Computed values

With r²SCAN on HSE06 geometries, we obtain for the point defect Sn(La) in A-type La2O3 (charge 0, spin 1/2, about C3v symmetry, nucleus: La with 7 O at 2.35 to 2.71 Å, 3.63 Å from the atom with the most spin, mean of 3 alike) (remark: this charge is never the stable one; the isotropic part lacks core polarization) an isotropic HFCC for lanthanum-139 of 10.2 MHz and a b(¹³⁹La) (A∥ = a_iso + 2b) of 0.61 MHz. With r²SCAN on HSE06 geometries, we obtain for F on O's site next to La on Hf's site in monoclinic HfO2 [P21/c] (charge +1, spin 1/2, on the O site with 3 Hf at a mean 2.08 Å, about C1 symmetry, nucleus: La with 6 O at 2.28 to 2.43 Å and 1 F at 2.32 Å, part of the defect, 2.35 Å from the atom with the most spin) (remark: the isotropic part lacks core polarization) an isotropic HFCC for lanthanum-139 of 134 MHz and a b(¹³⁹La) (A∥ = a_iso + 2b) of 44.4 MHz. Calculations on La(Hf)-Si(Hf) in ordered Hf0.5Zr0.5O2 [Pc] (polar orthorhombic phase, Hf and Zr in alternate (001) planes, charge 0, spin 1/2, about C1 symmetry, nucleus: La with 8 O at 2.32 to 2.91 Å, part of the defect, 4.56 Å from the atom with the most spin) with r²SCAN on HSE06 geometries (remark: a lower, rearranged state exists; the isotropic part lacks core polarization) yield an isotropic HFCC for lanthanum-139 of 36.2 MHz and a b(¹³⁹La) (A∥ = a_iso + 2b) of 9.79 MHz. Calculations on La(Zr)-H(i) in zircon (ZrSiO4) (charge +1, spin 1/2, about C1 symmetry, nucleus: La with 8 O at 2.29 to 2.58 Å, part of the defect, 2.58 Å from the atom with the most spin) with DD-PBE0 on HSE06 geometries (remark: this charge is never the stable one; the isotropic part lacks core polarization) yield an isotropic HFCC for lanthanum-139 of -6.28 MHz and a b(¹³⁹La) (A∥ = a_iso + 2b) of 20.2 MHz. With DD-PBE0 on HSE06 geometries, we obtain for La on Zr's site next to Sc on Zr's site in monoclinic ZrO2 [P21/c] (charge -1, spin 1/2, about C1 symmetry, nucleus: La with 7 O at 2.25 to 2.48 Å, part of the defect, 2.37 Å from the atom with the most spin) (remark: this charge is never the stable one; the isotropic part lacks core polarization) an isotropic HFCC for lanthanum-139 of 129 MHz and a b(¹³⁹La) (A∥ = a_iso + 2b) of 35.1 MHz. With DD-PBE0 on HSE06 geometries, we obtain for C on Al's site next to La on Al's site in α-Al2O3 [R-3c] (charge 0, spin 1/2, about C1 symmetry, nucleus: La with 10 O at 2.11 to 2.97 Å, part of the defect, 3.17 Å from the atom with the most spin) (remark: the isotropic part lacks core polarization) an isotropic HFCC for lanthanum-139 of 3.60 MHz and a b(¹³⁹La) (A∥ = a_iso + 2b) of 1.59 MHz.